Q: What does PBEsol give for AuAg3In (R3m) (-1.5% biaxial strain in the (0001) plane)?
A: The strain component in the direction normal to (0001) is 1.379 %.

Q: What does PBEsol give for Ni3Ru2Ta2Si8 (R3m, no. 160) (biaxially strained by +1.5% in the (0001) plane)?
A: The strain component in the direction normal to (0001) is -1.629 %.